Computed values

4H-SiC (P63mc) doped with zinc to 3.0×10²¹ cm⁻³ (6.25% of the silicon sites), periodic array of neutral dopants, site beside 4 C (hexagonal), at the undoped r2SCAN lattice, a competing form, moved to the site beside 4 C (quasi-cubic), site symmetry 3m by r2SCAN (remark: not checked against measurements) → ΔE relative to the most stable form with 3m site symmetry 0.06 eV, mean Zn nearest-neighbour bond length 2.027 Å, shortest distance from Zn to an atom in its first coordination shell 1.974 Å, maximum nearest-neighbor (NN) distance d_max of Zn 2.045 Å, Zn off-center displacement 0.07 Å, spin magnetic moment per dopant atom 0.63 μB